Computed values

- RaPdO2 (space group Cmcm), N substituting for O, 1 in 16: r2SCAN calculated energy gap between occupied and unoccupied states 0.266 eV
- KInH (potassium indium hydride) (space group R-3m, no. 166): LDA (VWN) calculated energy gap between occupied and unoccupied states 0.000 eV